Calculated properties

At the DFT-r2SCAN level, Al replacing Ge in LaAg₂SnGe (I4mm) (1 out of 5) shows a lattice constant a of 4.465 Å, a unit-cell parameter c of 11.43 Å, a ⟨d⟩ from the doped site to its 5 NNs of 2.597 Å and a change in cell volume per atom of -0.003 %.
According to DFT-PBEsol, Al₂S₃ (dialuminum trisulfide) (I4₁md) has a Hill shear modulus of 18.97 GPa, an E_Hill of 47.25 GPa, an elastic modulus C11 of 78.15 GPa, an elastic modulus C12 of 11.29 GPa, an elastic modulus C13 of 12.61 GPa and an elastic modulus C33 of 53.19 GPa.
According to DFT-PBEsol, the (101̄0) Mg₄IrRh₃ surface (R3̄m) (thickness t = 3.8 Å) has a work function Φ of 3.2 eV.
According to PBEsol+DMFT, F replacing C in CrHfCN (P4/mmm) (1 out of 8) has a maximum long-time d-shell magnetic moment in the paramagnetic phase of 2.997 μB and a largest unscreened (instantaneous) d-shell local moment of 3.316 μB.
According to r²SCAN+D3(BJ), Ge replacing Te in Sb₂Se₂Te (R3m) (1 out of 7) has a lattice constant a of 4.092 Å, a unit-cell parameter c of 29.32 Å, a ⟨d⟩ from the doped site to its 3 NNs of 2.724 Å and a change in cell volume per atom of -1.838 %.
According to DFT-r2SCAN, Zr₂In (C2/m) has a lattice constant a of 11.97 Å, a lattice constant b of 3.282 Å, a unit-cell parameter c of 7.177 Å, a density of 7.243 g/cc, an average nearest-neighbour interatomic distance of 3.087 Å and a β (conventional cell) of 104.7 deg.
According to DFT-r2SCAN, As replacing P in In₅NP₄ (I4̄) (1 out of 16) has a calculated largest Eg near the Fermi energy of 0.500 eV and a calculated HOMO-LUMO gap of 0.500 eV.
At the DFT-r2SCAN level, In replacing Si in alpha-iron disilicide (1 out of 16) shows a ΔE_sub of 1.4 eV.
At the DFT-PBEsol level, Li replacing Cr in Cu3Au-type CrPt₃ (1 out of 8) shows an electronic density of states near the Fermi level (within about 0.4 eV) of 1.067 states/eV per atom, an electron spin polarization in an energy window around EF of 55.45 %, a net spin magnetisation per cell of 17.03 μB and a maximum site-projected spin moment of 2.667 μB.
At the PBEsol+SOC level, the (100) surface of Zr2Co2Au (P4/mbm) (3.4 Å film) (remark: doubtful: it includes the strain energy of another functional's geometry) shows a surface energy of 2.1 J m-2.
At the DFT-HSE06 level, the neutral H self-interstitial in BeH₂ (beryllium dihydride) (I4̄2d) (supercell of 48 atoms, under beryllium-rich conditions) (remark: doubtful: it includes the strain energy of another functional's geometry) shows a formation enthalpy of 3.0 eV.
According to SevenNet-l3i5 (machine-learned potential), Zn substituting for Li in K2LiSb (Cmcm) (1 in 8) has a ΔE_sub of 0.2 eV.